First-principles data

When the reaction O-H* + Si(nPr)(OMe)3 → O-Si(nPr)(OMe)2* + MeOH (first ligand exchange) on hydroxylated α-cristobalite SiO2(101) with 4.9 single silanols per nm² (1.63 nm² surface cell) is calculated with ωB97M-V//r2SCAN+rVV10 (remark: not checked against measurements), the binding energy before reaction (negative if bound) is -1.06 eV, the energy of the separated products relative to the separated reactants is -0.82 eV, the reaction energy at the most stable site found, from separated reactants to separated products is -1.00 eV, the energy of the adsorbed products relative to the separated reactants, before desorption is -1.23 eV and the ΔE_des of the gaseous product is 0.41 eV.